DFT results

| compound | symmetry | system | theory | result |
|---|---|---|---|---|
| tetragonal Pd6NiBi | P4/mmm, no. 123 | +2% uniaxial strain along [001] | HSE | D(E) averaged from about 0.2 eV below to about 0.2 eV above E_F 0.416 states/eV per atom; degree of spin polarisation around E_F -36.21 %; largest atomic spin magnetic moment 1.545 Bohr magnetons |
| tetragonal Au3TaTe4 | P-42m, no. 111 | -1% biaxial strain in the (001) plane | HSE | D(E) averaged from about 0.2 eV below to about 0.2 eV above E_F 0.021 states/eV per atom |
| trigonal Hf5TaSiC3 | P3m1, no. 156 | - | MN15-L | D(E) averaged from about 0.2 eV below to about 0.2 eV above E_F 0.454 states/eV per atom |
| rhombohedral Pt4Cu3 | R3, no. 146 | - | MS-B86bl | D(E) averaged from about 0.2 eV below to about 0.2 eV above E_F 0.803 states/eV per atom |